Calculated properties

Compound & System & Method & Remark & Initial-state Si 2p binding-energy shift caused by the defect (one atom 0.0 Å from the defect's centre) [eV] & Initial-state Si 2p binding-energy shift caused by the defect (one atom 2.4 Å from the defect's centre, the lower in value of 2 sorts there) [eV] & Initial-state Si 2p binding-energy shift caused by the defect (mean over 2 atoms 2.4 Å from the defect's centre, the higher in value of 2 sorts there) [eV] & Initial-state O 1s binding-energy shift caused by the defect (one atom 3.2 Å from the defect's centre) [eV] & Initial-state O 1s binding-energy shift caused by the defect (one atom 3.4 Å from the defect's centre) [eV] & Initial-state O 1s binding-energy shift caused by the defect (one atom 3.5 Å from the defect's centre, the 3rd highest in value of 3 sorts there) [eV] \\
\hline
SiO2/Si(001) (model 4) & Si dangling bond (backed by three Si, a model of the Pb1 centre) (charge -1; 0.5 Å into the Si from the interface; nearest its centre are Si at 0.0 Å, Si at 2.4 Å and Si at 2.4 Å) in a stack & PBEsol on HSE06 geometries & atoms' shifts narrowly missed their lab check; one small model of the interface & -1.07 & -0.56 & -0.46 & -0.33 & -0.47 & -0.58 \\